w-boron nitride, (0001) biaxial strain, ε = +1%
functional: GW (G₀W₀@PBE)
computed band gap: 6.84 eV
experiment: unstrained BN (hexagonal, P63/mmc): band gap = 5.96 eV (quasi-direct)

SnVN₂ [R3̄m]
functional: PET-OMat-S (machine-learned potential)
elastic constant C11: 317.7 GPa
elastic constant C12: 95.14 GPa
elastic constant C13: 43.69 GPa
elastic constant C33: 217.6 GPa
elastic constant C44: -39.96 GPa

GeSi₃ [P3m1]
functional: PBEsol0
computed smallest direct gap: 2.151 eV

TiSn2PtSe8 [C2/m]
functional: rSCAN
remark: doubtful: the gap is so narrow that the bands may be inverted
hole mass (harmonic mean over directions): 0.526 m_e